Computed values

| crystal | symmetry | system | method | remark | total spin moment per cell [μB] | max. atomic spin moment m_s [μB] |
|---|---|---|---|---|---|---|
| monoclinic aluminum niobate | - | arsenic substituting for oxygen (site 2 of 4), 1 in 32 | r2SCAN | doubtful | 1 | 0.288 |
| tetragonal ordered Hf0.5Zr0.5O2 | I-4m2, no. 119 | neutral zirconium-site vacancy, 30-atom cell | r2SCAN | - | 4 | 0.670 |
| tetragonal sodium orthovanadate | I-42m, no. 121 | neutral hydrogen interstitial defect, under +2.4% of biaxial strain in the (001) plane, 32-atom cell | r2SCAN | - | 1 | 0.592 |
| monoclinic titanium tetrabromide | C2/c, no. 15 | sulfur substituting for bromine (1-fold site), 12.5% S | LDA+U | - | 0.981 | 0.235 |